First-principles data

formula  space group  functional  range-separation parameter [Å⁻¹]
Ag2MgIn2S5  C2221  a fit to the RPA's screening (on r2SCAN's bands)  1.22
tetradymite (Bi14Te13S8)  -  a fit to the RPA's screening (on r2SCAN's bands)  1.16